Compound; Space group; System; observed; Functional; Result
rhombohedral LaAlO3; R-3c; +0.75% shear strain between [1-100] and [11-20]; unstrained LaAlO3 (perovskite, R-3c): static permittivity = 23.4 (at microwave frequency); PBEsol; static dielectric constant 26.9
orthorhombic Rb2PtSe2; Immm; -; -; PBEsol; volume 28.6 Å³/atom